diamond cubic Si (space group Fd-3m), Zn on Si's site, charge -2, no free-carrier scattering by r²SCAN + T-matrix and Boltzmann transport (remark: this method missed its lab check on dopants that give free carriers) -> defect concentration for a 10% reduction in lattice thermal conductivity at 300 K 5.9e+18 cm^-3, defect concentration for a 50% reduction in lattice thermal conductivity at 300 K 1.3e+20 cm^-3